TaWN₂ (P6̄m2) | DFT (PBEsol) | mass density: 15.77 g/cc | ⟨dNN⟩: 2.192 Å | unit cell dimension a: 2.886 Å | lattice constant c: 5.731 Å | average distance from the Ta site to its 6 nearest neighbors: 2.210 Å
Ta (Im-3m) | DFT (PBE) | mass density: 16.48 g/cc | ⟨dNN⟩: 2.872 Å | unit cell dimension a: 3.316 Å | average distance from the Ta site to its 8 nearest neighbors: 2.872 Å; vs measured: density = 16.6 g/cm³ (cubic), a = 3.29 Å (bcc, 298 K)
Be₃CdO₄ (I4̄2m) | DFT (r2SCAN) | mass density: 4.840 g/cc | ⟨dNN⟩: 1.736 Å | unit cell dimension a: 4.227 Å | lattice constant c: 7.814 Å | average distance from the Cd site to its 4 nearest neighbors: 2.100 Å
VGe₂As (R3m) | rev-vdW-DF2 | mass density: 6.021 g/cc | ⟨dNN⟩: 2.513 Å | unit cell dimension a: 3.582 Å | lattice constant c: 20.19 Å | average distance from the As site to its 3 nearest neighbors: 2.463 Å
MgZnSSe (P3m1) | DFT (PBEsol) | mass density: 3.697 g/cc | ⟨dNN⟩: 2.384 Å | unit cell dimension a: 4.003 Å | lattice constant c: 6.498 Å | average distance from the Mg site to its 4 nearest neighbors: 2.471 Å
zinc selenide (P6₃mc) | DFT (PBEsol) | mass density: 5.339 g/cc | ⟨dNN⟩: 2.442 Å | unit cell dimension a: 3.987 Å | lattice constant c: 26.08 Å | average distance from the Se site to its 4 nearest neighbors: 2.443 Å; vs measured: ZnSe (zincblende, F-43m): density = 5.27 g/cm³
Sc₂InN₃ (C2/m), C2/m order with 44% unlike pairs | DFT (r2SCAN) | mass density: 5.750 g/cc | ⟨dNN⟩: 2.251 Å | unit cell dimension a: 16.71 Å | length of lattice vector b: 3.238 Å | lattice constant c: 5.571 Å | interaxial angle β in the conventional cell: 108.9 degrees
CoCuSn₂ (Pmn2₁) | DFT (PBE) | mass density: 8.708 g/cc | ⟨dNN⟩: 2.615 Å | unit cell dimension a: 3.965 Å | length of lattice vector b: 6.413 Å | lattice constant c: 5.398 Å | average distance from the Sn site to its 6 nearest neighbors: 2.715 Å
Au2AgIn (P-6m2) | DFT (PBEsol) | mass density: 12.15 g/cc | average distance from the In site to its 6 nearest neighbors: 2.803 Å
ZrPbSi₂O₈ (Pmmm) | DFT (PBE) | mass density: 5.989 g/cc | ⟨dNN⟩: 1.913 Å | unit cell dimension a: 3.017 Å | length of lattice vector b: 6.587 Å | lattice constant c: 6.734 Å | average distance from the Zr site to its 6 nearest neighbors: 2.048 Å
Hg2STe (R-3m) | DFT (PBE) | mass density: 9.189 g/cc | ⟨dNN⟩: 2.890 Å | unit cell dimension a: 4.112 Å | lattice constant c: 20.76 Å | average distance from the Hg site to its 6 nearest neighbors: 2.941 Å
Al₂SeS (P3m1) | PBE+D3(BJ) | mass density: 2.992 g/cc | ⟨dNN⟩: 2.382 Å | unit cell dimension a: 3.637 Å | lattice constant c: 15.99 Å | average distance from the Al site to its 4 nearest neighbors: 2.428 Å
selenium (P3₁21) | DFT (PBEsol) | mass density: 5.451 g/cc | ⟨dNN⟩: 2.442 Å | unit cell dimension a: 4.031 Å | lattice constant c: 5.129 Å | average distance from the Se site to its 2 nearest neighbors: 2.442 Å; vs measured: density = 4.79 g/cm³ (hexagonal (metallic)), a = 4.364, c = 4.959 Å (hexagonal, 299 K, X-ray diffraction)
SnSi (F-43m), Pmm2 order with 100% unlike pairs | DFT (PBE) | mass density: 4.361 g/cc | ⟨dNN⟩: 2.628 Å
SnCSi₂O₈ (P3m1) | DFT (PBEsol) | mass density: 2.493 g/cc | ⟨dNN⟩: 1.533 Å | unit cell dimension a: 5.279 Å | lattice constant c: 8.689 Å | average distance from the C site to its 4 nearest neighbors: 1.368 Å
Na₂FBr (P4/mmm) | DFT (PBEsol) | mass density: 2.922 g/cc | ⟨dNN⟩: 2.721 Å | unit cell dimension a: 3.890 Å | lattice constant c: 5.442 Å | average distance from the Na site to its 6 nearest neighbors: 2.741 Å
GeHf₃O₈ (C2) | DFT (PBE) | mass density: 3.624 g/cc | ⟨dNN⟩: 1.865 Å | unit cell dimension a: 8.769 Å | length of lattice vector b: 8.769 Å | lattice constant c: 8.774 Å | interaxial angle β in the conventional cell: 90.01 degrees
YInGa₂O₆ (P3̄m1) | DFT (PBEsol) | mass density: 6.127 g/cc | ⟨dNN⟩: 1.992 Å | unit cell dimension a: 3.412 Å | lattice constant c: 11.80 Å | average distance from the Y site to its 6 nearest neighbors: 2.234 Å
LiGaTaP₃ (Ama2) | DFT (PBEsol) | mass density: 6.098 g/cc | ⟨dNN⟩: 2.434 Å | unit cell dimension a: 4.857 Å | length of lattice vector b: 5.028 Å | lattice constant c: 15.63 Å | average distance from the Ga site to its 5 nearest neighbors: 2.526 Å
Pb₄SSe₃ (Pmm2) | rev-vdW-DF2 | mass density: 7.952 g/cc | ⟨dNN⟩: 3.029 Å | unit cell dimension a: 4.319 Å | length of lattice vector b: 12.27 Å | lattice constant c: 4.325 Å | average distance from the Pb site to its 3 nearest neighbors: 3.038 Å
Sr2ZrSnO6 (Pmna) | DFT (PBE) | mass density: 5.729 g/cc | ⟨dNN⟩: 2.176 Å | unit cell dimension a: 5.835 Å | length of lattice vector b: 8.170 Å | lattice constant c: 5.851 Å | average distance from the Sn site to its 6 nearest neighbors: 2.093 Å
Fe₄Co₄CN (P4/mmm) | DFT (PBEsol) | mass density: 8.094 g/cc | ⟨dNN⟩: 1.987 Å | unit cell dimension a: 3.670 Å | lattice constant c: 7.388 Å | average distance from the Fe site to its 2 nearest neighbors: 1.841 Å
HgGaO₂ (Cmmm) | DFT (PBE) | mass density: 6.912 g/cc | ⟨dNN⟩: 1.998 Å | unit cell dimension a: 8.754 Å | length of lattice vector b: 10.43 Å | lattice constant c: 3.183 Å | average distance from the Hg site to its 4 nearest neighbors: 2.619 Å
Zr₃TiO₈ (I4̄2m) | DFT (PBE) | mass density: 5.494 g/cc | ⟨dNN⟩: 1.991 Å | unit cell dimension a: 5.073 Å | lattice constant c: 10.56 Å | Zr-site bond distance averaged over the first neighbor shell: 2.141 Å
NbReS2Se2 (P-6m2) | PBE+D3(BJ) | mass density: 7.241 g/cc | ⟨dNN⟩: 2.489 Å | unit cell dimension a: 3.322 Å | lattice constant c: 12.03 Å | average distance from the Re site to its 6 nearest neighbors: 2.403 Å
GaBNSb (R3m) | DFT (PBEsol) | mass density: 5.976 g/cc | ⟨dNN⟩: 1.849 Å | unit cell dimension a: 3.465 Å | lattice constant c: 17.34 Å | average distance from the Ga site to its 3 nearest neighbors: 2.089 Å
PbZr₃C₂Ge₂ (Cmm2) | DFT (r2SCAN) | mass density: 6.065 g/cc | ⟨dNN⟩: 2.280 Å | unit cell dimension a: 6.896 Å | length of lattice vector b: 8.586 Å | lattice constant c: 6.013 Å | average distance from the Zr site to its 2 nearest neighbors: 2.112 Å
LaAgNi (P-6m2) | DFT (PBE) | mass density: 7.513 g/cc | ⟨dNN⟩: 2.801 Å | unit cell dimension a: 4.477 Å | lattice constant c: 3.890 Å | average distance from the Ni site to its 3 nearest neighbors: 2.585 Å
InGaAl₂N₄ (P1) | DFT (PBE) | mass density: 5.050 g/cc | ⟨dNN⟩: 1.949 Å | unit cell dimension a: 5.609 Å | length of lattice vector b: 5.610 Å | lattice constant c: 6.512 Å
Mg₃GeO₄ (Cm) | rev-vdW-DF2 | mass density: 3.208 g/cc | ⟨dNN⟩: 1.936 Å | unit cell dimension a: 5.618 Å | length of lattice vector b: 5.477 Å | lattice constant c: 7.217 Å | interaxial angle β in the conventional cell: 102.3 degrees
Au₂Ge (Fd3̄m) | DFT (r2SCAN) | mass density: 13.13 g/cc | ⟨dNN⟩: 2.911 Å | unit cell dimension a: 7.786 Å | average distance from the Ge site to its 16 nearest neighbors: 3.264 Å
MgZn₂S₃ (P3m1) | DFT-LDA | mass density: 3.528 g/cc | ⟨dNN⟩: 2.315 Å | unit cell dimension a: 3.812 Å | lattice constant c: 9.395 Å | average distance from the S site to its 4 nearest neighbors: 2.340 Å